{"formula": "fcc Cu Σ3(112)[1-10] symmetric tilt GB with Zn solute", "case": "with 1.6 solute atoms per square nanometre", "xc": "RPBE", "remark": "the same calculation in r2SCAN missed its lab check", "solute segregation energy from its most stable site in bulk Cu to the most favourable segregation site (negative for exothermic segregation) [eV]": -0.06}